Simulation summary

Task: estimate the rVV10 result for an isolated sheet of LaAuSTe (#166) (2 layers).
Answer: mean distance to the nearest neighbour 2.808 Å, height between the outermost atoms 21.02 Å and mean spacing of the layers 12.17 Å

Task: estimate the HSE result for the (001) surface of CsAuTe (Pmma) (14.5 Å film).
Answer: mean distance to the nearest neighbour 3.005 Å, distance between the film's outermost nuclei 11.53 Å and shortest distance between two atoms 2.610 Å

Task: estimate the r²SCAN result for Ca2YAg(110) surface (#99) (12.9 Å film).
Answer: mean distance to the nearest neighbour 3.210 Å, distance between the film's outermost nuclei 10.64 Å and shortest distance between two atoms 2.935 Å

Q: What does HSE give for the (11-20) surface of MgCdSSe (P3m1) (10.4 Å film)?
A: The mean distance to the nearest neighbour is 2.491 Å, the distance between the film's outermost nuclei is 8.733 Å and the shortest distance between two atoms is 2.360 Å.

Task: estimate the r²SCAN result for MgScCu2Ga2(11-20) surface (#164) (8.5 Å film).
Answer: mean distance to the nearest neighbour 2.562 Å, distance between the film's outermost nuclei 6.488 Å and shortest distance between two atoms 2.438 Å

Task: estimate the GGA-PBEsol result for the (110) surface of V3Se4 (C2/m) (6.4 Å film) (remark: not the ground state).
Answer: mean distance to the nearest neighbour 2.373 Å, distance between the film's outermost nuclei 5.751 Å and shortest distance between two atoms 2.328 Å

Q: What does r²SCAN give for Sc2CoSiGe(010) surface (#12) (7.9 Å film)?
A: The mean distance to the nearest neighbour is 2.436 Å, the distance between the film's outermost nuclei is 6.405 Å and the shortest distance between two atoms is 2.145 Å.

Q: What does r²SCAN give for L12 ScRh3(311) surface (4.7 Å film)?
A: The mean distance to the nearest neighbour is 2.550 Å, the distance between the film's outermost nuclei is 3.586 Å and the shortest distance between two atoms is 2.506 Å.